Calculated properties

According to HSE06 hybrid DFT, tetragonal BeZn₄S₅ [I-4m2, no. 119] has a calculated band gap of 3.67 eV.
According to HSE06 hybrid DFT, α-NaAlO2 [R-3m] has a calculated band gap of 6.90 eV.